Calculated properties

BF₃/Mo(111) was studied in rev-vdW-DF2, where its shortest bond from adsorbate F to surface Mo equals 2.31 Å, its shortest bond from adsorbate B to surface Mo equals 2.31 Å and its F-B bond length within the adsorbate equals 1.46 Å.